First-principles data

HSE06 gives Fe3Zn (No. 166) a mean atomic volume of 13.0 Å³ per atom.
r²SCAN predicts that Mg2Zn2S3Te (Amm2) (remark: without LO-TO splitting) has a highest-frequency Γ mode without LO–TO splitting of 386 cm-1.
r²SCAN predicts that RbK2ReO4 (No. 82) has a mean atomic volume of 19.3 Å³ per atom.
r²SCAN predicts that InAl3As4 (No. 121) has a theoretical electronic band gap of 1.86 eV.